Simulation summary

| crystal | functional | remark | ΔE(terrace → step foot) [eV] |
|---|---|---|---|
| single Pt adatom at a type-A step edge (square microfacet) of Cu(111) | RPBE | the adatom is metastable, as it's lower once it enters or rearranges the surface | -0.857 |